First-principles data

Calculations on La2Pd4GeP3 [P-4m2, #115] with r2SCAN yield a bulk modulus B of 127 GPa.

With r2SCAN, we obtain for GeAs2O4 [P21/c, #14] a hull distance of 147 meV atom⁻¹, an atomization energy per atom of 4.23 eV atom⁻¹ and a density ρ of 4.24 g cm⁻³.

With r²SCAN+rVV10 shifted to the HSE06 gap, we obtain for FrGd2CuS4 [Cmcm, #63] a refractive index for 589 nm light polarised parallel to the a-axis of 2.62, a refractive index along the b axis at 589 nm of 2.50 and a refractive index at 589 nm for light polarized along c of 2.71.

Calculations on AlAsO3 [R-3, #148] with r²SCAN+rVV10 yield an Al-site Vzz of 0.32 ×10²¹ V/m², a ηQ(Al) of 0.00, a size of the Al NMR quadrupolar coupling CQ of 1.12 MHz, a frequency of the uppermost Al NQR line of 0.336 MHz, an As-site Vzz of -27.9 ×10²¹ V/m² and a ηQ(As) of 0.00.